- Mo–(CH$_{3}$)$_{3}$CN bond scission step Mo((CH$_{3}$)$_{3}$CN)2(N(CH$_{3}$)$_{2}$)2* → Mo((CH$_{3}$)$_{3}$CN)(N(CH$_{3}$)$_{2}$)2* + (CH$_{3}$)$_{3}$CN* on an Mo(110) surface carrying 14.3 Zn atoms nm⁻², 1.75 nm² cell: rev-vdW-DF2 breaking Mo-N bond distance at the TS 2.95 Å, rigid-slab imaginary frequency at the first-order saddle point, given as a positive number 143 cm⁻¹, Bader charge on the adsorbate in the transition state (net) -1.11 e, ZPE correction to the forward barrier -0.04 eV